First-principles data

Task: estimate the RPBE ΔSCF on r2SCAN+rVV10 geometries result for a surface Ni atom (bonded to 9 Ni, and to Cl of the adsorbate; level with the adsorbate-free surface's top heavy atom; one of 3 alike) beside the adsorbed product of the step MoO2Cl2 → MoO2Cl* + Cl* on adsorbate-free Ni(111) (θ = 1.20 nm⁻²) (remark: its lab check passed, but had no case like this; its calibration, in a metal, may not carry over; the product may have lower forms; about the mean of a spin-split line).
Answer: core-level Ni 2p3/2 binding energy (from the Fermi level, calibrated to one measured line) 851.83 eV